At the HSE06 hybrid DFT level, the Fᵢ defect in 4H-SiC [P6₃mc] (4H polytype, charge state -1) (remark: from a small supercell, whose images affect the defect strongly) shows a shortest F–Si distance around F (×3) of 1.86 Å, a F–Si stretching force constant for the 3 nearest Si neighbors of 1.5 eV/Å², a shortest F–C distance around F (×3) of 2.25 Å, a F–C stretching force constant for the 3 nearest C neighbors of 7.3 eV/Å², a d(F–C) for the 4th–6th nearest C atoms of 2.28 Å and a k_stretch(F–C) for the 4th–6th nearest C of 7.9 eV/Å².

At the r2SCAN meta-GGA level, the Fᵢ defect in zinc-blende Ge₀.₅Si₀.₅ [F-43m] (ordered model, q = -1) shows a nearest-neighbor F–Si distance of 1.87 Å, a F–Si stretching force constant for the nearest Si atom of 1.8 eV/Å², a distance from F to each of its 2nd to 4th closest Si neighbours of 2.52 Å, a F–Si stretching force constant for the 2nd to 4th nearest Si atoms of -0.2 eV/Å², a shortest F–Ge distance around F (×3) of 2.73 Å and a F–Ge stretching force constant for the 3 nearest Ge neighbors of 2.0 eV/Å².